First-principles data

NbLi5O5 in C2/c, neutral oxygen vacancy (V_O) (site 2 of 3), supercell of 44 atoms
functional: DFT (r2SCAN)
calculated widest gap near the Fermi level: 2.691 eV
calculated gap between filled and empty levels: 1.530 eV

InBa3S4Cl in I4/mcm, neutral indium vacancy (V_In), 36-atom simulation cell, with respect to the elemental phases
functional: hybrid DFT (HSE06)
formation energy: 4.57 eV

InFe3 (10-10) in P63/mmc, t_film = 9.3 Å
functional: SOGGA
remark: doubtful: it includes the strain energy of another functional's geometry
surface energy: 1.72 J/m2

Al5Ru6Nb (001) in Immm, t_film = 19.1 Å
functional: hybrid DFT (HSE06)
calculated band gap: 0.00 eV

Ti2PtNiGe2 in P-4m2, Bi substituting for Ge, 1 in 8
functional: DFT (PBEsol)
calculated widest gap near the Fermi level: 0.298 eV
calculated gap between filled and empty levels: 0.000 eV

Ir4MnCa2P3 in P-4m2
functional: hybrid DFT (HSE06)
remark: not the ground state
formation energy: -0.84 eV/atom

Al3RhCa2 in R-3m
functional: DFT (PBEsol)
density of states within about 0.4 eV of the Fermi level: 0.518 states/eV per atom

Sr4Se3Te in Pmmm
functional: MACE-MPA-0 (machine-learned potential)
bulk modulus: 38 GPa

SnSi4C3Ge2 in P3m1
functional: GFN1-xTB (tight binding)
density of states within about 0.4 eV of the Fermi level: 0.087 states/eV per atom

SnGeAs4Te8 in C2/m
functional: HSE12
calculated band gap: 0.49 eV

Zn6Cd2Se5STe2 in Cm
functional: DFT (PBEsol)
formation energy: -0.56 eV/atom

GaIrCaBa (11-20) in R3m, t_film = 4.3 Å
functional: DFT (r2SCAN)
surface energy: 0.58 J/m2

B4AsP3 in P-43m
functional: DFT (r2SCAN)
mean electron effective mass: 0.31 m_e

SnPb4S4Se (010) in Cm, t_film = 4.2 Å
functional: DFT (LDA)
ionization energy: 4.82 eV

In4Co2Sc3 in P-6
functional: DFT (r2SCAN)
lattice constant a: 7.704 Å
lattice constant c: 3.349 Å

AuFr4Cl3 in Cmmm, neutral francium vacancy (V_Fr) (next to 1 Au and 5 Cl), supercell of 32 atoms
functional: hybrid DFT (HSE06)
calculated widest gap near the Fermi level: 3.489 eV
calculated gap between filled and empty levels: 0.000 eV
net spin moment of the cell: 1 μB
largest spin moment on one atom: 0.322 μB

CsCl-type AlPd, palladium-site germanium (Ge_Pd), on 1 of 16 sublattice sites
functional: hybrid DFT (HSE06)
density of states within about 0.4 eV of the Fermi level: 0.244 states/eV per atom

SnAg2BeS4 (100) in I-4, t_film = 14.1 Å
functional: hybrid DFT (HSE06)
mean distance to the nearest neighbour: 2.227 Å
distance between the film's outermost nuclei: 14.77 Å
shortest distance between two atoms: 1.982 Å

Ga4P2AsSb in Pm, arsenic-site tin (Sn_As), on 1 of 4 sublattice sites
functional: DFT (r2SCAN)
remark: doubtful
substitution energy: 1.55 eV

HgMgS2 (010) in Cm, t_film = 10.3 Å
functional: hybrid DFT (HSE06)
electron affinity: 3.99 eV

Mg5ZnO6 in R32, In substituting for Zn, 1 in 4
functional: MACE-MPA-0 (machine-learned potential)
substitution energy: 0.80 eV

Co5Ir3 in I4/mmm, neutral cobalt vacancy (V_Co) (next to 6 Co and 6 Ir), supercell of 32 atoms
functional: DFT (r2SCAN)
density of states within about 0.4 eV of the Fermi level: 1.013 states/eV per atom
spin polarisation near the Fermi level: -38.22 %
net spin moment of the cell: 47.67 μB
largest spin moment on one atom: 2.143 μB

TaTiSi in P31m, neutral tantalum-on-titanium antisite (Ta_Ti), supercell of 27 atoms
functional: DFT (r2SCAN)
density of states within about 0.4 eV of the Fermi level: 0.781 states/eV per atom

Mo2Ti2CN3 in P3m1
functional: HISS
largest spin moment on one atom: 0.489 μB

Cu2CdSnSSe3 in Cm, Te substituting for Se (site 2 of 2), 1 in 12
functional: hybrid DFT (HSE06)
substitution energy: 0.47 eV

AuPt9Nb2 in P4/mmm
functional: DFT (r2SCAN)
density of states within about 0.4 eV of the Fermi level: 0.474 states/eV per atom

La5Ru3Ga2 in I213, neutral La vacancy (16-fold site), 40-atom cell, from the pure elements
functional: PET-OMAD-S (machine-learned potential)
formation energy: 2.87 eV

Zr2Y2O7 in C2/m
functional: MACE-MPA-0 (machine-learned potential)
volume: 16.9 Å³/atom

Li3Ba2NbN4 in C2/c, (001) surface, 14.3 Å film
functional: hybrid DFT (HSE06)
calculated smallest direct gap: 2.365 eV

MgCaN12 in F222
functional: DFT (r2SCAN)
calculated band gap: 3.53 eV

Cr6ScGe6 (10-11) in P6/mmm, t_film = 11.5 Å
functional: DFT (LDA)
remark: doubtful: it includes the strain energy of another functional's geometry
surface energy: 2.05 J/m2

CuNi (100) in Pnma, t_film = 10.5 Å
functional: HSEsol
remark: doubtful
work function: 4.47 eV